First-principles data

The reaction SiH2Cl* + H* → SiH2* + HCl(g) (elimination from an adsorbed fragment; the group's Cl leaves with the other site's H, and its Si atom bonds to that site) at two bonded surface atoms (Si-SiH2Cl and Si-H) on H/Si(110) surface, H-covered everywhere but the reaction site (1.25 nm² cell) was studied in r²SCAN+rVV10, where its length of the newly formed Si-Si bond in the product equals 2.33 Å.